With PBEsol, we obtain for CrCo<sub>2</sub> [Cm] a mean distance d<sub>avg</sub> of the 12 nearest atoms from the Co site of 2.439 Å.
Calculations on Pb5Si4C3 [Pm] with PET-OMat-S (machine-learned potential) yield an enthalpy of formation of 0.68 eV per atom.